{"compound": "GaMe3 adsorbed on fluorinated bixbyite In2O3(111), with 3.4 bridging F per nm²", "system": "coverage 0.56 per nm², intact", "method": "ωB97M-V//r2SCAN+rVV10", "remark": "not checked against measurements; at best metastable, as a reacted form is lower in r2SCAN+rVV10", "binding energy to the surface (negative if bound) [eV]": -1.37}
{"compound": "reaction Co(EtCp)* → Co(cyclo[C(CHCH3)CHCHCHCH])* + H* on Al/Co-terminated CoAl(110)", "method": "RPBE//rev-vdW-DF2", "remark": "this method puts whole depositions too far uphill; the program warned about an electronic state", "surface reaction energy ΔE, each adsorbate in its own cell [eV]": 0.31}
{"compound": "Rh_5 cluster supported on a MoS2 monolayer", "system": "without surface reaction", "method": "PBEsol", "remark": "the same calculation in r2SCAN+rVV10 missed its lab check", "energy of the heaped or upright form less the flat-lying form [eV]": 0.08}
{"compound": "ZrS2 on H-MoTe2 (antiparallel heterobilayer, AbA BaC stacking)", "system": "atomic planes listed from the bottom, A/B/C for anions, layers strained to share one in-plane unit cell", "method": "LDA", "remark": "not checked against measurements; rough, as the gap is nearly or fully closed", "VB edge position relative to E_vac on the upper side [eV]": -5.690, "CBM vs. vacuum (top surface) [eV]": -5.698}
{"compound": "amorphous ternary oxide containing indium and zinc in a mole ratio of 5 to 1", "system": "In atom (bonded to 5 O; 3.98 Å from the defect) at an O vacancy (charge 0; the missing O was bonded to 3 In; nearest metals In at 1.9 Å, In at 2.5 Å, In at 2.5 Å, In at 3.1 Å and In at 3.3 Å)", "method": "r2SCAN", "remark": "such values missed their lab check, which had only other elements; a learned potential made the glass; it may ionize in a larger cell", "indium-115 quadrupolar coupling C_Q [MHz]": 119, "quadrupolar asymmetry": 0.70}
{"compound": "SiH2N(CH3)2* → N(CH3)2* + SiH2* on HfSi(210) (Si-term., b < c < a)", "method": "harmonic transition-state theory on optB88-vdW//rev-vdW-DF2", "remark": "the same calculation in rev-vdW-DF2 missed its lab check on barriers", "log10(kf/s⁻¹) at 200 °C": 5.4, "log10(kf/s⁻¹) at 300 °C": 6.9, "log10(kf/s⁻¹) at 400 °C": 7.9, "log10 of the reverse rate constant in s⁻¹ at 300 °C, per site at unit coverages": 8.1}
{"compound": "gas-phase reaction Zr(tBu)(NMe2)3 → ZrH(NMe2)3 + Me2C=CH2", "method": "transition-state theory on CCSD(T)//PBE0-D3(BJ)", "remark": "not checked against measurements", "log10 of the HPL rate constant k∞ in s⁻¹ at 200 °C": -1.6, "log10 of the HPL rate constant k∞ in s⁻¹ at 300 °C": 1.0, "log10 of the HPL rate constant k∞ in s⁻¹ at 400 °C": 2.8}
{"compound": "M-phase (P21/c) Hf0.5Zr0.5O2 (010) film with 6 layers of metal ions and vacuum on both sides", "system": "hafnium and zirconium in alternating planes, 1 × (replacement of 3 O with 2 N) on each side per 27 Å² surface cell", "method": "r2SCAN+rVV10", "remark": "not checked against measurements", "mean bond length of N bound to 4 cations (inside the film) [Å]": 2.13, "mean Bader charge of N bound to 4 cations (inside the film) [e]": -1.55}
{"compound": "F_O in amorphous In-Ga-Zn-O (In:Ga:Zn = 3:2:1)", "system": "4-fold O site, pre-defect distances 1.98/2.11 Å to Ga and 2.12/2.19 Å to In", "method": "HSE06", "remark": "a learned potential made the glass; not checked against measurements; one site in one model", "O vacancy filling energy relative to ½F2 (q = 0 empty, q = +1 filled, EF at the CBM, negative if exothermic) [eV]": -4.26, "O vacancy filling energy relative to ½F2 (q = +2 empty, q = +1 filled, EF at the CBM, negative if exothermic) [eV]": -4.38}
{"compound": "amorphous SiO2 with 4.1 OH per nm²", "system": "reaction O-H* + Hf(NMe2)4 → O-Hf(NMe2)3* + HNMe2 (Hf(NMe2)4 = tetrakis(dimethylamido)hafnium) at a full inhibitor layer of trimethoxy(phenyl)silane (bound by SiPh(OMe)3 + H* → SiC8H11O2* + CH4O; 2.1 per nm²), less one molecule per cell,, 1.45 nm² cell", "method": "ωB97M-V//r2SCAN+rVV10", "remark": "not checked against measurements; a higher saddle may lie on the way; an unconfirmed saddle; one patch of a glass that a learned potential made; the reference layer relaxed to a lower form; the slab has a lower form", "apparent barrier (transition state vs. separated reactants) [eV]": -0.99, "barrier height measured from the adsorbed state [eV]": 0.13}
{"compound": "the aqueous cleavage of the Si-Cl bond of SiCl2(OH)-Cl by F⁻", "system": "3 further explicit waters, etchant at 1 mol/L, an alternative to the lowest path found, associative path", "method": "PBE0-D3(BJ)/SMD//B3LYP-D4", "remark": "this method missed its lab check", "Δ‡G at 25 °C (greatest increase from the reactants or any preceding local minimum) [kJ mol⁻¹]": 51.2}
{"compound": "Rh2B", "space_group": "Pnma", "method": "rev-vdW-DF2", "average volume per atom [Å3/atom]": 12}
{"compound": "Nb(CH2)(a) → Nb(a) + CH2(a) on the NbSi2(10-12) surface terminated by Si", "method": "optB88-vdW//rev-vdW-DF2", "remark": "the same calculation in rev-vdW-DF2 missed its lab check", "transition-state energy relative to the adsorbed reactant [eV]": 0.74}
{"compound": "isolated system of one neutral helium atom and one neutral silver atom", "system": "lowest potential curve found, separated-atom asymptote set to zero", "method": "scalar-relativistic ωB97M-V", "remark": "not checked against measurements", "interaction potential at an internuclear distance of 0.07 Å [eV]": 10980.3, "interaction potential at an internuclear distance of 0.1 Å [eV]": 6374.6, "interaction potential at an internuclear distance of 0.125 Å [eV]": 4396.1, "interaction potential at an internuclear distance of 0.15 Å [eV]": 3189.1, "interaction potential at an internuclear distance of 0.2 Å [eV]": 1881.1, "interaction potential at an internuclear distance of 0.25 Å [eV]": 1223.0}
{"compound": "the gas-phase dissociative electron attachment e⁻ + SiMe2(CF3) → SiMe(CF3) + CH3⁻", "method": "PBE0-D3(BJ)//ωB97X-D3(BJ)", "remark": "not checked against measurements", "thermochemical threshold Eth(0 K) [eV]": 2.94}
{"compound": "amorphous In-Ga-Zn oxide (In:Ga:Zn = 4:2:3)", "system": "O atom (neighbours Ga at 2.03 Å (which has 5 O), In at 2.07 Å (5 O), In at 2.16 Å (5 O)), defect-free, quenched sample 2, 1 eV broadening, energy scale calibrated to ZnO's measured peak", "method": "r2SCAN with half a core hole", "remark": "such values missed their lab check; a learned potential made the glass", "E_onset (O K-edge, σ = 0.25 Mb) [eV]": 530.95, "O K-edge absorption centroid position in the 528–548 eV window [eV]": 538.52, "O K-edge XANES peak energy (peak 1 of 4) [eV]": 532.8, "energy position of oxygen K-edge XANES peak 2 of 4 [eV]": 534.9, "oxygen K-edge NEXAFS peak position (3rd peak out of 4) [eV]": 537.0, "location of the 4th of 4 maxima in the O K-edge absorption cross-section [eV]": 540.0}
{"compound": "Si(111) covered by 1 ML H (one per top Si atom)", "system": "etch step (*Si)2SiBr2 + Br(g) → (*Si)SiBr3 + *Si• (Br• breaking the Si-Si back bond; once the site has reacted with 1 HBr), 1.15 nm² surface cell", "method": "rev-vdW-DF2//r2SCAN+rVV10", "remark": "not checked against measurements; without the halogen atom's spin-orbit coupling", "initial-state adsorption energy E_ads (negative values indicate binding) [eV]": -0.57}
{"compound": "Al(CH3)F* → AlF* + CH3* on Rh(111)", "method": "rev-vdW-DF2", "remark": "this method puts whole depositions too far uphill", "surface reaction energy ΔE, each adsorbate in its own cell [eV]": -0.21}
{"compound": "atomic F adsorbed on Si-terminated IrSi(011) (axes b < a < c) precovered with 5.7 F per nm²", "system": "surface cell area 1.57 nm²", "method": "rev-vdW-DF2", "remark": "the surface itself rearranges; an adsorbed state may be short-lived", "q_ads (Bader) [e]": -0.83, "ΔΦ_ads [eV]": 0.10, "ω_max of the adsorbate (harmonic) [cm⁻¹]": 652}
{"compound": "PtAl2", "space_group": "Fm-3m", "system": "nitrogen interstitial, ground-state configuration, N adjacent to 4 Al and 1 Pt, N2 gas as the N reservoir", "method": "r2SCAN+rVV10 on rescaled r2SCAN geometries", "remark": "not checked against measurements; a lower, broken-up form of the interstitial isn't counted", "solution energy E_sol excluding zero-point energy [eV]": 1.11, "dissolution energy with r2SCAN zero-point correction [eV]": 1.11}
{"compound": "the (11-20) twin boundary in WC-type WC", "method": "PBEsol + Landauer transport", "remark": "the same calculation in r2SCAN missed its lab check on pure metals' clean boundaries", "specific resistance (resistance × area) [fΩ m²]": 12.8, "mean electron reflectivity [%]": 79.3, "G/A (Landauer) [×10¹⁵ S/m²]": 0.06208}
{"compound": "reaction Al(CH3)2Cl(g) + SiHCl3(g) → Al(SiCl3)(CH3)Cl(g) + CH4(g)", "method": "r2SCAN-D4//ωB97X-D3(BJ)", "remark": "not checked against measurements", "enthalpy of the singlet transition state relative to the separated reactants at 298 K [kJ mol⁻¹]": 110.1}
{"compound": "gas-phase dissociative ionization e⁻ + SiMe3(NCO) → SiMe2(NCO) + CH3⁺ + 2 e⁻", "method": "B2GP-PLYP-D3(BJ)//ωB97X-D3(BJ)", "remark": "not checked against measurements", "thermochemical threshold Eth(0 K) [eV]": 13.66}
{"compound": "Pt(111) with 0.9×10¹⁴ Cl/cm² on its terrace", "system": "etch step *PtCl3 + *Cl → PtCl4(g) (the Pt is an adatom, and takes Cl from the terrace), 1.07 nm² surface cell", "method": "rev-vdW-DF2//r2SCAN+rVV10", "remark": "not checked against measurements; its electronic state is in doubt", "ΔE_rxn before desorption of the products [eV]": 0.03, "reaction energy to the most stable adsorbed product state found [eV]": -0.04}
{"compound": "hydroxylated α-Al2O3(0001), with 15.3 bridging OH per nm²", "system": "band of the bend of OH bonded to two Al (the 2nd highest in wavenumber of 4 such; 2 modes per cell) at the reacting site before the step O-H* + SiMe3Cl → O-SiMe3* + HCl, 1.4 nm² cell", "method": "r2SCAN+rVV10", "remark": "such values missed their lab check in r2SCAN+rVV10", "position of the band's lowest-lying mode in the harmonic approximation [cm⁻¹]": 910, "harmonic vibrational frequency of the band's highest mode [cm⁻¹]": 926}
{"compound": "SiHN(C(CH3)(NCH3))(CH3) adsorbed on Cu(111)", "method": "rev-vdW-DF2", "nearest surface Cu distance from adsorbate N [Å]": 2.06, "nearest surface Cu distance from adsorbate Si [Å]": 2.26, "length of the longest C-N bond within the adsorbed species [Å]": 1.47, "C-C bond length of the adsorbed species [Å]": 1.51, "N–Si bond length in the adsorbate [Å]": 1.81, "Si–H bond length in the adsorbate [Å]": 1.51}
{"compound": "YAlGe", "space_group": "Cmcm", "system": "after r2SCAN structural relaxation, unit cell with a < c < b", "method": "LAK + Boltzmann transport with a constant mean free path", "remark": "the same calculation in r2SCAN missed its lab check; so anisotropic that a polycrystal's value can lie far from the mean", "apparent Hall density at T = 295 K based on the magnitude of the average RH [×10²² cm⁻³]": 1.56, "Hall-effect mobility at 295 K per nm of carrier mean free path [cm²/Vs]": 1.93}
{"compound": "an isolated pair of neutral Cr and Te atoms", "system": "lowest electronic state found, head-on collision, by centre-of-mass energy", "method": "scalar-relativistic ωB97M-V", "remark": "not checked against measurements", "closest-approach distance at 1 eV [Å]": 1.935, "closest-approach distance at 3 eV [Å]": 1.841, "closest-approach distance at 10 eV [Å]": 1.652, "closest-approach distance at 30 eV [Å]": 1.414, "closest-approach distance at 100 eV [Å]": 1.128, "closest-approach distance at 300 eV [Å]": 0.865}
{"compound": "hydroxylated wz-ZnO(0001) with 5.6 OH per nm² in bridging positions", "system": "band of the antisymmetric deformation of CH3 bonded to Si (6 modes per cell) at the reacting site after the step O-H* + SiMe3(NMe2) → O-SiMe3* + HNMe2, cell area 1.1 nm²", "method": "r2SCAN+rVV10", "remark": "such values missed their lab check in r2SCAN+rVV10; the slab has an unscreened polarization field; the product may have lower forms", "position of the band's lowest-lying mode in the harmonic approximation [cm⁻¹]": 1432, "harmonic vibrational frequency of the band's highest mode [cm⁻¹]": 1463}
{"compound": "reaction 14 Al(CH3)2Cl(g) + TiF4(g) → Al3Ti(s) + 7 Al(CH3)Cl2(g) + 4 AlF(g) + 21 CH3(g)", "method": "optB88-vdW//rev-vdW-DF2", "remark": "this method missed its lab check, putting depositions too far uphill", "reaction energy without zero-point or thermal corrections [eV]": 42.94, "Gibbs free energy of reaction at 200 °C and 1 bar partial pressure of each gas [eV]": 30.41, "Gibbs free energy of reaction at 300 °C and 1 bar partial pressure of each gas [eV]": 28.22, "Gibbs free energy of reaction at 400 °C and 1 bar partial pressure of each gas [eV]": 26.04}
{"compound": "Mo in place of Nb at the 180° domain wall on (11-20) in R3c LiNbO3", "system": "the Y wall, charge +1, defect at (0, 0, 0) of the non-polar parent's rhombohedral cell, one defect per 82 Å² of wall", "method": "PBEsol on r2SCAN+rVV10 geometries", "remark": "not checked against measurements", "activation energy for motion of an equal area of pristine domain wall [eV]": 0.172}
{"compound": "HfAl", "space_group": "Cmcm", "system": "0.2 atomic percent excess hafnium", "method": "r2SCAN + dilute-defect thermodynamics", "remark": "this method missed its lab check on diffusion in compounds; a lower path may exist", "effective activation energy for diffusion along a via the Al antisite-vacancy pair at 300 °C (formation + migration) [eV]": 7.94, "effective Ea of diffusion by the divacancy mechanism at 300 °C, a direction, sum of formation and migration energies [eV]": 5.54}